{"formula": "BaO3Zn2", "sg": "Cmc21", "case": "(1 0 0) facet", "xc": "GGA-PBEsol", "surface energy [J/m^2]": 0.77}